Simulation summary

Formula & Symmetry & System & Functional & E(ε) − E(0) [meV atom⁻¹] & Average in-plane normal stress (+ tensile, − compressive) [GPa] \\
\hline
Rb$_2$Ga$_2$SiGe & P$\bar{6}$m2 & +1% (0001) biaxial strain & BEEF-vdW & 1.790 & 0.936 \\